With r²SCAN, we obtain for Ag₄In₂Ga in P3m1 a plasma frequency of 7.21 eV, a rms Fermi velocity of 11.1 ×10⁵ m/s, a resistivity times mean free path of 11.1 ×10⁻¹⁶ Ω m², a lowest plasma frequency of 6.98 eV, a highest plasma frequency of 7.32 eV and a resistivity times mean free path along best axis of 10.3 ×10⁻¹⁶ Ω m².
With r2SCAN shifted to the HSE06 gap, we obtain for NaMg₂IO₆ in Pnnm an onset of direct absorption at 1 per μm of 5.33 eV, a computed onset above band gap of 0.86 eV, an onset of direct absorption at 10 per μm of 5.60 eV, a direct absorption at 589 nm of 0.00 per μm and an efficiency of an ideal solar cell 0.5 μm thick by direct absorption of 0.0 %.
With r²SCAN, we obtain for YCu8Al4 in I4/mmm a unscreened plasma energy of free electrons of 4.81 eV, a least unscreened plasma energy over polarisations of 4.68 eV, a lowest plasmon of 14.92 eV, a plasmonic quality −ε1/ε2 at 633 nm of 0.72, a sunlight absorbed by an opaque piece of 32 % and a daylight through a 10 nm film of 31 %.
Calculations on Ag4InGa in C2/m with r²SCAN yield an interband ε2 (0.5 eV) of 49, an interband ε2 (0.75 eV) of 40, an interband ε2 (1 eV) of 37, an interband ε2 (1.25 eV) of 18, an interband ε2 (1.5 eV) of 13 and an interband ε2 (2 eV) of 13.
With r²SCAN, we obtain for TiZnSn in Cmmm a wavelength (dip in reflectance) of 400 nm and a reflectance (dip in reflectance) of 44 %.
Calculations on CaPt₃Ga₂ in P6/mmm with r²SCAN yield a states at the Fermi level per eV per atom of its element (Ca 3d) of 0.11, a states at the Fermi level per eV per atom of its element (Pt 5d) of 0.13, a states at the Fermi level per eV per atom of its element (Ga 4s) of 0.034 and a states at the Fermi level per eV per atom of its element (Ga 4p) of 0.21.
With r²SCAN, we obtain for Sc₃InO₂ in Pmmn an interband ε2 (0.5 eV) of 19, an interband ε2 (0.75 eV) of 16, an interband ε2 (1 eV) of 16, an interband ε2 (1.25 eV) of 14, an interband ε2 (1.5 eV) of 14 and an interband ε2 (2 eV) of 17.
With r²SCAN, we obtain for CrCo2Zn in P4/mmm a plasma frequency of 4.27 eV, a rms Fermi velocity of 3.86 ×10⁵ m/s, a resistivity times mean free path of 10.9 ×10⁻¹⁶ Ω m², a lowest plasma frequency of 3.82 eV, a highest plasma frequency of 4.47 eV and a resistivity times mean free path along best axis of 9.49 ×10⁻¹⁶ Ω m².